Within r²SCAN ΔSCF on r²SCAN+rVV10 geometries, a C atom (bonded to 3 H and N; C-N 1.46 Å) of intact adsorbed Hf(NMe2)4 on clean m-HfO2(-111) (coverage 0.76 per nm²) (remark: not checked against measurements) is found to have a core-level C 1s binding-energy shift relative to C bonded to 3 H and N in gaseous Hf(NMe2)4, a mean over 8 such atoms of -0.08 eV, an initial-state part of the C 1s shift relative to C bonded to 3 H and N in gaseous Hf(NMe2)4, a mean over 8 such atoms of 1.32 eV and a final-state effect on the carbon 1s binding-energy shift relative to carbon bonded to 3 H and N in gas-phase Hf(NMe2)4, averaged over 8 such sites of -1.40 eV.
Within r²SCAN, an O atom (bonded to 3 In and 1 Zn; 3.00 Å from the defect) (the lower in shift of 2 such) at an O vacancy (charge +2; the missing O was bonded to 1 In and 2 Zn; nearest metals In at 2.2 Å, Zn at 2.3 Å, Zn at 2.5 Å, In at 3.2 Å and In at 3.7 Å) in amorphous indium zinc oxide with an atomic In:Zn ratio of 5:1 (remark: not checked against measurements; a learned potential made the glass; without the cell's charged background, about 0.2 eV higher per unit of positive charge; with the core hole its sign may differ) is found to have an initial-state O 1s core-level binding energy shift relative to the O average in the defect-free film of 0.39 eV and an initial-state ΔBE(O 1s) vs. the same atom without the defect of 0.10 eV.